DFT results

the Σ13 (431)[-111] symmetric tilt grain boundary in bcc Mo (0 K tensile test along the boundary normal without Poisson contraction, 40-site bicrystal, smallest width 2.7 Å, boundary separation 13 Å, cutoff energy 450 eV, strain referenced to the pristine bicrystal length, tensile positive) was studied in RPBE, where its normal stress at 0% elongation equals -0.3 GPa, its normal stress at 3% elongation equals 8.6 GPa, its normal stress at 6% elongation equals 15.8 GPa, its normal stress at 9% elongation equals 21.4 GPa, its normal stress at 12% elongation equals 25.4 GPa and its normal stress at 13.5% elongation equals 26.5 GPa.